First-principles data

With r2SCAN, we obtain for 57Fe Mössbauer spectroscopy of FeSiP6 (C2/m, monoclinic) a Fe Mössbauer isomer shift with respect to α-iron of 0.05 mm/s, a Mössbauer quadrupole splitting of iron of 0.35 mm/s, a Fe-site Vzz of 1.94 ×10²¹ V/m² and an EFG asymmetry parameter η at the Fe site of 0.78.

With r2SCAN, we obtain for 57Fe Mössbauer spectroscopy of PuFe2GeC (Cmcm, orthorhombic) a Fe Mössbauer isomer shift with respect to α-iron of 0.12 mm/s, a Mössbauer quadrupole splitting of iron of -0.77 mm/s, a Fe-site Vzz of -4.34 ×10²¹ V/m², an EFG asymmetry parameter η at the Fe site of 0.64 and a Fe spin moment (atomic sphere) of 2.07 μ_B.

Calculations on 57Fe Mössbauer spectroscopy of Y2FeCo3Si4 (P-4m2, tetragonal) with r2SCAN yield a Fe Mössbauer isomer shift with respect to α-iron of 0.07 mm/s, a Mössbauer quadrupole splitting of iron of -0.15 mm/s, a Fe-site Vzz of -0.90 ×10²¹ V/m² and an EFG asymmetry parameter η at the Fe site of 0.00.

Calculations on the 57Fe Mössbauer spectrum of Ti4FeCu (P4/mmm) with r2SCAN yield a Fe Mössbauer isomer shift with respect to α-iron of -0.30 mm/s, a Mössbauer quadrupole splitting of iron of 0.15 mm/s, a Fe-site Vzz of 0.90 ×10²¹ V/m² and an EFG asymmetry parameter η at the Fe site of 0.00.

Calculations on 57Fe Mössbauer spectroscopy of La6FeAu2 (P21/c, monoclinic) with r2SCAN yield a Fe Mössbauer isomer shift with respect to α-iron of -0.71 mm/s, a Mössbauer quadrupole splitting of iron of 0.50 mm/s, a Fe-site Vzz of 2.93 ×10²¹ V/m² and an EFG asymmetry parameter η at the Fe site of 0.39.

With r2SCAN, we obtain for 57Fe Mössbauer spectroscopy of VFeBeAl (F-43m, cubic) a Fe Mössbauer isomer shift with respect to α-iron of -0.23 mm/s and a Mössbauer quadrupole splitting of iron of 0.00 mm/s.

With r2SCAN, we obtain for 57Fe Mössbauer spectroscopy of VFeCoBe (F-43m, cubic) a Fe Mössbauer isomer shift with respect to α-iron of -0.13 mm/s and a Mössbauer quadrupole splitting of iron of 0.00 mm/s.

Calculations on 57Fe Mössbauer spectroscopy of Fe2TcI8 (C2/m, monoclinic) with r2SCAN+rVV10 yield a Fe Mössbauer isomer shift with respect to α-iron of 0.65 mm/s, a Mössbauer quadrupole splitting of iron of 2.44 mm/s, a Fe-site Vzz of 12.8 ×10²¹ V/m², an EFG asymmetry parameter η at the Fe site of 0.96 and a Fe spin moment (atomic sphere) of 3.40 μ_B.